First-principles data

triclinic chloronitrobenzene (C6H4O2NCl) (#2) / r²SCAN+rVV10 / field gradient Vzz (N) -8.15 ×10²¹ V/m² / field gradient's asymmetry (N) 0.29 / quadrupole coupling size (N) 4.03 MHz / highest NQR line (N) 3.31 MHz / field gradient Vzz (Cl) 36.8 ×10²¹ V/m² / field gradient's asymmetry (Cl) 0.21